Computed values

Task: estimate the r2SCAN meta-GGA result for La3Co4Ge2Si2 (space group Immm).
Answer: volume 18.9 A^3/atom

Q: What does r²SCAN (on a learned potential's structures, which DFT didn't relax again where its forces were small, with any size correction from that potential's own relaxations) give for orthorhombic Ca₅Y₂S₈ (space group No. 71) (ion: Ca, by: vacancy, directions: 3)?
A: The 3D Ca vacancy migration barrier is 1.52 eV.

Q: What does HSE06 hybrid DFT give for cubic BeCo₂O₄ (space group No. 227)?
A: The bulk modulus calculated with the HSE06 hybrid functional is 253 GPa, the shear modulus (HSE06) is 155 GPa and the E (HSE06) is 386 GPa.

Task: estimate the DFT code (PBEsol) result for Cu: the Cu(111) surface with 2 Cu and 1 Si added, structure bce602.
Answer: energy relative to the initial configuration -0.31 eV

Task: estimate the VASP (PBEsol) result for GaSb doped with zinc (10^20.62 cm⁻³) and tellurium (10^20.3 cm⁻³) at a growth temperature of 700 °C and an anion share of 0.5.
Answer: log10 p (cm^-3) 20.34, acceptor energy level 0.0105 eV and thermodynamic supersaturation -0.0748 eV

Task: estimate the r2SCAN meta-GGA result for AcPt2Ga3 (space group Cmcm).
Answer: ρ_calc 11.75 g cm⁻³, decomposition energy ΔE_d (compound minus competing phases) 107 meV/atom, energy of cohesion 4.74 eV per atom and density of states at the Fermi level 0.31 per eV per atom

Task: estimate the DFT code (r²SCAN) result for GeSi:Ga (25% Si, N_Ga = 10^19 cm⁻³, T_growth = 900 °C) (remark: an upper limit).
Answer: compensating charge density (log10 of the value in cm⁻³) 12

Q: What does HSE06 hybrid DFT give for tetragonal TlSbO₂ (space group No. 82)?
A: The calculated smallest direct band-gap energy E_g,dir is 1.98 eV.

Task: estimate the r2SCAN meta-GGA result for the (010) face of marcasite-type osmium diphosphide.
Answer: surface energy γ 2.01 J/m2

Q: What does r²SCAN+rVV10 give for the (0001) surface of GeTe (space group P63mc)?
A: The surface energy γ is 0.26 J/m2.

Q: What does r²SCAN+rVV10 give for trigonal LiAgF₆ (space group No. 163)?
A: The net spin moment is 0.00 μB/atom.

Q: What does r2SCAN meta-GGA give for rhombohedral SrSiF₆ (strontium hexafluorosilicate) (space group No. 148)?
A: The net spin moment is 0.00 μB/atom.

Q: What does r²SCAN+rVV10 give for trigonal LiZrTe₂ (space group No. 164)?
A: The formation energy from the elements is -1.12 eV per atom.

Task: estimate the r²SCAN+rVV10 result for orthorhombic KAgCa₂Cl₆ (space group No. 63).
Answer: calculated smallest direct band-gap energy E_g,dir 3.94 eV

Q: What does r2SCAN meta-GGA give for tetragonal BaAl₂Sn₂ (space group No. 139)?
A: The ρ_calc is 4.98 g cm⁻³, the decomposition energy ΔE_d (compound minus competing phases) is 81 meV/atom, the energy of cohesion is 3.48 eV per atom and the density of states at the Fermi level is 0.30 per eV per atom.

Q: What does r2SCAN meta-GGA give for hexagonal BaNbS₃ (space group No. 194)?
A: The volume is 23.7 A^3/atom.